DFT results

Within r²SCAN, Cd3Nb2O8 in #12 is found to have a mean electron mass of 0.69 electron masses.
ScVO4 in P2/c (at 3 GPa) was studied in r²SCAN, where its lowest optical phonon at the zone centre (negative if imaginary) equals 104.6 cm⁻¹, its mean electronic relative permittivity equals 6.071 and its long-wavelength refractive index (mean over directions) equals 2.464.
Sc4PAsBi2 in #10 was studied in MS2, where its density of states within about 0.2 eV of the Fermi level equals 0.250 states/eV per atom.
Within BEEF-vdW, antiperovskite Mn3PtN in #221 (remark: not the ground state) is found to have a density of states within about 0.2 eV of the Fermi level of 0.829 states/eV per atom, a spin polarisation near the Fermi level of 13.54 % and a largest spin moment on one atom of 3.238 μB.